Computed values

K2[B(OH)3](C2O4) [Pnma] / r2SCAN+rVV10 / field gradient Vzz (K) -1.15 ×10²¹ V/m² / field gradient's asymmetry (K) 0.86 / quadrupole coupling size (K) 1.68 MHz / highest NQR line (K) 0.940 MHz / field gradient Vzz (B) 2.53 ×10²¹ V/m² / field gradient's asymmetry (B) 0.21
Rb2KCl3 [Immm] / r2SCAN+rVV10 / mean electron mass 0.44 electron masses
Mg2Ti [P-3m1] / r2SCAN / field gradient Vzz (Ti) 3.59 ×10²¹ V/m² / field gradient's asymmetry (Ti) 0.00 / quadrupole coupling size (Ti) 21.4 MHz / highest NQR line (Ti) 4.59 MHz
FeSeO4·H2O [C2/c] / HSE06 / calculated band gap 3.0 eV
Tl3CeSb2S6 [C2/m] / HSE06 / calculated least direct gap 1.39 eV
Sc5HfC4 [C2/m] / r2SCAN / plasma frequency 1.85 eV / rms Fermi velocity 3.21 ×10⁵ m/s / resistivity times mean free path 53.9 ×10⁻¹⁶ Ω m² / lowest plasma frequency 1.09 eV / highest plasma frequency 2.23 eV / resistivity times mean free path along best axis 38.8 ×10⁻¹⁶ Ω m²
La4GeSb2Te [P2/m] / r2SCAN+rVV10 / band centre from the Fermi level (filled shells, Ge 4p) -0.88 eV / electrons per atom (filled shells, Sb 5s) 1.5 / band centre from the Fermi level (filled shells, Sb 5s) -8.62 eV / electrons per atom (filled shells, Sb 5p) 3.7 / band centre from the Fermi level (filled shells, Sb 5p) -1.79 eV / electrons per atom (filled shells, Te 5s) 1.6
ordered Ta0.2Nb0.8Mn [P4/mmm] / r2SCAN / shear modulus 110 GPa / Young's modulus 286 GPa / Poisson ratio 0.30 / density 9.68 g/cm³ / hydrostatic bulk modulus 236 GPa / universal anisotropy index 0.68
LaY2ScO [P4/mmm] / r2SCAN / net moment 0.0 μB per atom
ZnSnSbAs [R3m] / r2SCAN+rVV10 / mean electron mass 0.17 electron masses
K3PdRh3O8 [R-3m] / r2SCAN / field gradient Vzz (K) -4.86 ×10²¹ V/m² / field gradient's asymmetry (K) 0.56 / quadrupole coupling size (K) 7.08 MHz / highest NQR line (K) 3.72 MHz / field gradient Vzz (Rh) -2.49 ×10²¹ V/m² / field gradient's asymmetry (Rh) 0.59
PdInTe4 [C2/m] / r2SCAN+rVV10 / mean Bader charge (Pd) -0.12 e / mean Bader charge (In) 0.75 e / mean Bader charge (Te) -0.16 e
Na4Li2SnO5 [I4mm] / r2SCAN + spin-orbit coupling / valence spin splitting 0.00 meV / conduction spin splitting 0.00 meV
La3Ni4P4O2 [I4/mmm] / r2SCAN / quadrupole coupling size (O) 0.847 MHz / highest NQR line (O) 0.254 MHz
CsInHfF6 [P312] / r2SCAN / energy of formation -3.3 eV per atom
CdCrPuO6 [P-31c] / r2SCAN+U / other spins edge below the valence band top 1.08 eV / other spins edge above the conduction band bottom 0.47 eV
Y2FeCu [Amm2] / r2SCAN / nearest neighbours (Fe–Cu) 2.46 Å / nearest neighbours (Y–Cu) 2.98 Å / nearest neighbours (Y–Fe) 2.99 Å
LaCuMgS3 [P2_1/m] / r2SCAN / distance to the next valence band 0.08 eV
BaMgCuGe2 [I-4m2] / r2SCAN / colour CIELAB (L*) 73 / colour CIELAB (a*) -1 / colour CIELAB (b*) 1 / colour CIELAB (C*) 1
Pd2Cu3Au3 [Immm] / r2SCAN / nearest neighbours (Pd–Cu) 2.66 Å / nearest neighbours (Cu–Au) 2.70 Å
Ca3Sb2 [P-3m1] / r2SCAN+rVV10 / nearest neighbours (Ca–Sb) 3.08 Å
Y2Ir2Ga3 [C2/m] / r2SCAN / elastic constant (C46) 2.0 GPa
Ni3As2Se2 [C2/m] / r2SCAN / permittivity at 633 nm (ε1) -7.3 / permittivity at 633 nm (ε2) 20
CaCu3Mn3RuO12 [R-3] / r2SCAN+U / magnetisation 0.58 T / spin polarisation at Fermi level -14 %
Rb2ErInBr6 [P21/c] / r2SCAN+rVV10 / mean Bader charge (Rb) 0.86 e / mean Bader charge (Er) 2.03 e / mean Bader charge (In) 0.74 e / mean Bader charge (Br) -0.75 e
PtGe2Te2S2 [C2/m] / r2SCAN+rVV10 / band centre from the valence band top (filled shells, Te 5s) -11.56 eV / electrons per atom (filled shells, Te 5p) 3.9 / band centre from the valence band top (filled shells, Te 5p) -3.44 eV / electrons per atom (filled shells, S 3p) 4.5 / band centre from the valence band top (filled shells, S 3p) -3.01 eV
KMg3(CO3)4 [R32] / r2SCAN / field gradient Vzz (K) -2.11 ×10²¹ V/m² / field gradient's asymmetry (K) 0.00 / quadrupole coupling size (K) 3.08 MHz / highest NQR line (K) 1.54 MHz / field gradient Vzz (Mg) 0.95 ×10²¹ V/m² / field gradient's asymmetry (Mg) 0.18
Cu9Se8 [P1] / r2SCAN / volume 20 Å³ per atom
Ba2CeTcO6 [Fm-3m] / r2SCAN / electrons per atom (filled shells, Tc 4d) 4.7 / band centre from the valence band top (filled shells, Tc 4d) -3.60 eV / electrons per atom (filled shells, O 2p) 4.9 / band centre from the valence band top (filled shells, O 2p) -3.51 eV
IrPt4Cu3 [I4/mmm] / r2SCAN / mean Bader basin volume (Ir) 15.2 Å³ / mean Bader basin volume (Pt) 16.3 Å³ / mean Bader basin volume (Cu) 10.1 Å³
Bi3SbSe6 [P2_1/m] / r2SCAN+rVV10 shifted to the HSE06 gap / refractive index at 589 nm (along c) 4.45 / refractive index at 589 nm (perpendicular to the bc plane) 5.27 / refractive index at 589 nm (along b) 5.43
CsSnS3 [P-1] / r2SCAN+rVV10 / band centre from the valence band top (filled shells, S 3p) -1.98 eV